Simulation summary

* zinc-blende BP (space group F-43m): B3LYP calculated band gap 2.70 eV; vs experiment: band gap = 2.0 eV (zinc blende)